Formula & Space group & Case & Method & Remark & Result & measured \\
\hline
Ca$_{2}$Y$_{2}$CAs$_{2}$ & P$\bar{6}$m2 & - & LDA & doubtful: it includes the strain energy of another functional's geometry & formation energy -0.64 eV per atom & - \\
alpha-Sr$_{2}$VO$_{4}$(001) slab & I4/mmm & 19.1 Å film & PBE & - & magnetic moment 0.12 μB per atom & - \\
Pb$_{2}$SSe & Pmn2$_{1}$ & - & PBE & doubtful: the gap is so narrow that the bands may be inverted & hole mass (harmonic mean over directions) 0.124 m_e & - \\
rock-salt ScP & Fm-3m & neutral Sc interstitial, 32-atom cell & PBEsol & - & density of states within about 0.4 eV of the Fermi level 0.226 states/eV per atom & - \\
TiGeSi$_{2}$O$_{8}$ & C2 & - & PBEsol & - & mean electronic relative permittivity 2.653; long-wavelength refractive index (mean over directions) 1.629 & - \\
IrPtPd$_{2}$Si$_{4}$ & Pm & neutral missing Ir atom, 32-atom cell, from the pure elements & PBEsol & - & formation energy 2.44 eV & - \\
GeSi$_{5}$ & P$\bar{3}$m1 & neutral Ge on the Si site (site 1 of 5), 48-atom cell, Ge-rich & LDA & doubtful: it includes the strain energy of another functional's geometry & formation energy 0.01 eV & - \\
corundum vanadium sesquioxide & - & - & LDA & - & density of states within about 0.4 eV of the Fermi level 0.620 states/eV per atom; spin polarisation near the Fermi level 8.53 %; largest spin moment on one atom 0.870 μB & ordered moment = 1.2 μB (for V) \\
GeSi7 & R3m & Sb substituting for Ge, 1 in 4 & PBE & doubtful: it includes the strain energy of another functional's geometry & substitution energy 1.17 eV & - \\
NbWTe4 & P-6m2 & neutral Te vacancy (next to 3 Nb), 24-atom cell, from the pure elements & rev-vdW-DF2 & - & formation energy 2.08 eV & - \\
ScAl2N3 & P-3m1 & neutral N vacancy (next to 1 Al and 4 Sc), 36-atom cell & PBE & doubtful: the moment doesn't fit the electron count, so bands are partly filled on this k-mesh & net spin moment of the cell 0.749 μB; largest spin moment on one atom 0.090 μB & - \\
WGeSi & Cmmm & - & PET-MAD-S 1.6 (machine-learned potential) & without LO-TO splitting & highest zone-center phonon 393 cm⁻¹ & - \\
InGa2P2As & P3m1 & Se substituting for P (next to 3 Ga and 1 In), 1 in 8 & PBE & doubtful: it includes the strain energy of another functional's geometry & substitution energy 0.16 eV & - \\
InBNP(11$\bar{2}$0) slab & R3m & 8.5 Å film & PET-OMat-S (machine-learned potential) & - & surface energy 0.91 J/m² & - \\
TlAlPAs(11$\bar{2}$0) slab & P3m1 & 12.3 Å film & HSE06 & - & electron affinity 4.04 eV & - \\
CaWO4 & I41/a & (001) surface, 11.5 Å film & HSE06@PBE & - & ionization energy 8.82 eV & - \\